Calculated properties

Compound  System  Functional  Remark  Spin-resolved specific resistance (spin up) [fΩ m²]  Spin-down areal resistance [fΩ m²]
fcc Cu Σ9 (221)[11̄0] symmetrical tilt grain boundary containing Co  substitutional (Cu replaced), solute loading 1.3 atoms per nm²  PBEsol + Landauer transport  the same calculation in r2SCAN missed its lab check on pure metals' clean boundaries; the solute hardly binds there; the solute's site lies off the boundary plane; what a magnetic solute adds depends strongly on the functional; may not be converged  0.515  0.984